Computed values

Compound & System & Functional & Remark & Result \\
\hline
alpha-AlF$_{3}$ (01-12), 6-fold coordinated site & reaction Al(NH3)* + NH3(g) → Al(NH3)2* at a top Al atom (originally bonded to 6 F), lateral cell area of 1.92 nm² & ωB97M-V//r2SCAN+rVV10 & not checked against measurements; a state may be metastable & reaction energy of ligand uptake 0.03 eV \\
AlCl3 adsorbed on Al-terminated θ-CuAl2(001) precovered with 6.8 I per nm² & 1.46 nm² cell & RPBE//rev-vdW-DF2 & the same calculation in rev-vdW-DF2 missed its lab check on clean surfaces; the surface itself rearranges & E$_{ad}$ (negative = bound) -0.05 eV \\
(101) surface of α-cristobalite SiO$_{2}$ with 4.9 Q³ silanols/nm² & band of the O-H stretch of hydrogen-bonded OH bonded to Si (the lower in wavenumber of 2 such; 2 modes per cell) at the reacting site after the step Ge-O-H* + HfCl4 → Ge-O-HfCl3* + HCl (earlier: GeCl4 binds at O-H and loses Cl as HCl, then H2O replaces the grafted group's Cl with OH, releasing HCl (three times)), lateral cell size 1.6 nm² & rev-vdW-DF2 & not checked against measurements; the product may have lower forms & infrared intensity per cell for polarization perpendicular to the surface 200 km/mol \\
O-modified Ru(10-10) (13.1 O nm⁻² added to the bare surface) & recoil ejection of RuO from the surface, 10.74 eV outward recoil normal to the surface applied to all of RuO including shared ligands, one trajectory, 8 Ru-Ru, 2 Ru-O, 2 O-Ru bonds to the surface, Ru 1.59 Å below the highest atom, A = 0.92 nm², T = 0 K & r2SCAN molecular dynamics & - & normal kinetic energy of RuO at 146.07 fs 0.78 eV; normal kinetic energy of RuO at 200.06 fs 0.31 eV \\